DFT results

Formula	Case	Functional	Remark	Optical (0 → -1) transition level above the monolayer WSe₂ VBM [eV]	Lattice relaxation energy following the vertical 0 → -1 transition [eV]	Optical (-1 → 0) transition level above the monolayer WSe₂ VBM [eV]	Lattice relaxation energy following the vertical -1 → 0 transition [eV]	Mass-weighted distortion ΔQ (0/-1) [amu^½ Å]
H at an interstitial site near the interface of h-BN on monolayer WSe₂	3.3 Å into the h-BN from interface 2, bonded to 1 N at charge +1, bonded to 2 B at charge -1	HSE06+D3(BJ)	one site in one model; a metastable level; includes a wider rearrangement of the stack; not converged with the cell's size; this method missed its lab check; includes rebonding	1.81	1.17	-0.17	0.81	31.3